Computed values

Ir$_{3}$Fe (P2/m) by optB88-vdW → density of states within about 0.4 eV of the Fermi level 1.077 states/eV per atom, largest spin moment on one atom 2.567 μB
Y$_{8}$Si$_{5}$C (I$\bar{4}$), under biaxial strain of +2.4% in the (001) plane by r²SCAN (remark: without LO-TO splitting) → highest zone-center phonon 340 cm⁻¹
ordered Rb0.5Na0.5ZnSb (P-3m1) by GGA-PBEsol → computed smallest direct gap 0.599 eV
Y$_{2}$CdO$_{4}$ (Cmcm) by MACE-MPA-0 (machine-learned potential) → lowest optical phonon at the zone centre (negative if imaginary) -34.06 cm⁻¹
TlMgRbF$_{4}$ (I4mm), under biaxial strain of +2.4% in the (001) plane by r²SCAN → computed smallest direct gap 4.804 eV
VMn2Zn (P4/mmm) by mBEEF (remark: doubtful) → density of states within about 0.4 eV of the Fermi level 0.464 states/eV per atom, spin polarisation near the Fermi level -7.19 %, largest spin moment on one atom 3.536 μB
K$_{2}$Cs$_{2}$OI$_{2}$ (I4/mmm) by HSE → lattice constant a 5.517 Å, density 3.535 g/cm³, mean distance to the nearest neighbour 3.041 Å
CaPd2Ag4 (I4/mmm) by PET-OMAD-S (machine-learned potential) → volume 17.9 Å³ per atom
BaNa$_{2}$P$_{2}$ (I4/mmm) by revTPSS → formation energy -0.68 eV per atom
CdMg$_{2}$O$_{3}$ (P$\bar{3}$m1), at p = 4 GPa by vdW-DF3-opt1 → volume 10.3 Å³ per atom
FeSi (Pm-3m) by rVV10 → volume 10.6 Å³ per atom
AgCo$_{2}$Y (P4/mmm) by MACE-MPA-0 (machine-learned potential) → lowest optical phonon at the zone centre (negative if imaginary) 73.07 cm⁻¹
GaIr$_{2}$YCa (Imm2), +4.5% [001]/[100] shear strain by GGA-PBEsol → lowest optical phonon at the zone centre (negative if imaginary) 87.87 cm⁻¹
TiZrPb$_{2}$O$_{6}$ (Cm), (010) plane strained biaxially by -4.5%, remaining dimensions unchanged by HSE → lowest optical phonon at the zone centre (negative if imaginary) 35.67 cm⁻¹
AlCo$_{3}$Hf$_{2}$ (Cmmm) by r²SCAN → density 10.72 g/cm³, mean distance to the nearest neighbour 2.619 Å, lattice constant a 4.321 Å, lattice constant b 12.94 Å, lattice constant c 3.107 Å, mean distance from the Hf site to its 8 nearest neighbours 2.665 Å
Ag2HgCl2Br2 (C2), +3.38% shear strain between [001] and [010] by GFN1-xTB (tight binding) → energy relative to the unstrained cell 0.499 meV/atom, shear stress 0.139 GPa
ordered Rb$_{2}$S$_{0.5}$Se$_{0.5}$ (P4/mmm), under biaxial strain of +1% in the (001) plane by vdW-DF-cx → lowest optical phonon at the zone centre (negative if imaginary) 48.38 cm⁻¹
HfNi6Al (P4/mmm), on the lattice of HfNi6Sn by GGA-PBEsol → phonon-limited resistivity at 300 K 23.8 μΩ cm
RuLaSrBaO$_{6}$ (R3) by GGA-PBEsol (remark: not the ground state) → bulk modulus 128 GPa
CdAg$_{2}$SiSe$_{4}$ (I$\bar{4}$2m) by rSCAN (remark: doubtful: it includes the strain energy of another functional's geometry) → formation energy -0.43 eV per atom
ZnHgSSe (R3m) by r²SCAN → formation energy -0.54 eV per atom
Na$_{2}$KAs (R3m) by r²SCAN → volume 32.1 Å³ per atom
B$_{5}$N$_{4}$P (I$\bar{4}$), ε_[001] = +1.6%, uniaxial by LAK → computed band gap 3.79 eV
AlHf$_{4}$N$_{2}$Te (P$\bar{6}$m2) by LAK → formation energy -0.96 eV per atom